PrFeGe$_2$O$_7$ [P2$_1$/c] / r²SCAN+U / density of states effective mass for electrons: 24 m0 / electron effective density of states (Nc) at 300 K: 3e+21 cm⁻³ / energy separation to the next conduction band of the same spin: 0.00 eV / hole effective mass m$_h$*: 18 m0 / hole DOS effective mass: 14 m0 / 300 K effective density of valence-band states N$_V$: 1.3e+21 cm⁻³
C$_9$H$_{14}$N$_2$O$_2$S$_2$ [P-1] / r²SCAN+rVV10 / density of states effective mass for electrons: 3.8 m0 / electron effective density of states (Nc) at 300 K: 1.9e+20 cm⁻³ / ΔE to next CB: 0.25 eV / hole DOS effective mass: 15 m0 / 300 K effective density of valence-band states N$_V$: 1.4e+21 cm⁻³ / energy offset between the first and second valence bands: 0.05 eV
NaLi$_2$Ba$_3$H$_9$ [P-3m1] / r²SCAN / density of states effective mass for electrons: 0.89 m0 / electron effective density of states (Nc) at 300 K: 2.1e+19 cm⁻³ / ΔE to next CB: 0.86 eV / hole effective mass m$_h$*: 0.51 m0 / hole DOS effective mass: 1.1 m0 / 300 K effective density of valence-band states N$_V$: 2.7e+19 cm⁻³
CsCrSnCl$_6$ [P312] / r²SCAN+U+rVV10 / density of states effective mass for electrons: 11 m0 / electron effective density of states (Nc) at 300 K: 8.8e+20 cm⁻³ / energy separation to the next conduction band of the same spin: 0.01 eV / hole DOS effective mass: 20 m0 / 300 K effective density of valence-band states N$_V$: 2.2e+21 cm⁻³ / energy separation to the next valence band of the same spin: 0.06 eV
Pb$_2$CdSnCl$_8$ [P2/m] / r²SCAN+rVV10 / density of states effective mass for electrons: 1.4 m0 / electron effective density of states (Nc) at 300 K: 4e+19 cm⁻³ / ΔE to next CB: 0.53 eV / hole effective mass m$_h$*: 1.7 m0 / hole DOS effective mass: 2.2 m0 / 300 K effective density of valence-band states N$_V$: 8.3e+19 cm⁻³
SrAg$_2$O$_4$ [I4$_1$/a] / r²SCAN / density of states effective mass for electrons: 4.3 m0 / electron effective density of states (Nc) at 300 K: 2.2e+20 cm⁻³ / ΔE to next CB: 0.57 eV / hole effective mass m$_h$*: 4.6 m0 / hole DOS effective mass: 15 m0 / 300 K effective density of valence-band states N$_V$: 1.5e+21 cm⁻³
aluminate sodalite Sr$_4$Al$_6$O$_{12}$S / r²SCAN / density of states effective mass for electrons: 0.44 m0 / electron effective density of states (Nc) at 300 K: 7.2e+18 cm⁻³ / ΔE to next CB: 1.82 eV / hole DOS effective mass: 43 m0 / 300 K effective density of valence-band states N$_V$: 7.1e+21 cm⁻³ / energy offset between the first and second valence bands: 0.00 eV
CuFe$_5$(PO$_4$)$_6$ [R3] / r²SCAN+U / density of states effective mass for electrons: 12 m0 / electron effective density of states (Nc) at 300 K: 1e+21 cm⁻³ / energy separation to the next conduction band of the same spin: 0.00 eV / energy separation to the opposite-spin conduction band minimum: 0.88 eV / hole effective mass m$_h$*: 4.1 m0 / hole DOS effective mass: 6.3 m0